DFT results

r2SCAN gives the (31-1) surface of La3Rh2Ge4 (C2/m) a surface energy of 1.01 J m⁻².

r²SCAN+rVV10 gives La₂Ni₂Se₅ (P2₁/m) an average volume per atom of 21.9 Å3/atom.

r2SCAN gives Sc₄₆Ta₁₅Al₄₇ (Fm-3m) an E_form of -0.40 eV/atom.

r²SCAN+rVV10 gives Zn₃Sb₂As₄ (Fd-3m) an average volume per atom of 21.1 Å3/atom.